According to r2SCAN, a Ga atom (with a share of the trapped electrons; neighbours O at 1.84, 1.84 and 1.86 Å; nearest metal In at 2.57 Å; 3.54 Å from the defect) at interstitial H (charge -1; as a hydroxyl; nearest metals Zn at 2.6 Å, Zn at 2.7 Å, Zn at 2.8 Å, In at 2.9 Å and In at 3.3 Å) in a-InGaZnO4 obtained at a quenching rate of 270 K ps⁻¹ (remark: not checked against measurements; a learned potential made the glass; metals trap two of the electrons, and in HSE06 such forms are almost never as stable as charge +1; includes a lasting rearrangement of the glass; without the cell's charged background, about 0.2 eV higher per unit of positive charge; with the core hole its sign may differ) has a Ga 1s XPS binding energy shift (initial-state approximation) referenced to the mean of all Ga sites in the defect-free film of -0.28 eV and an initial-state ΔBE(Ga 1s) vs. the same atom without the defect of -0.19 eV.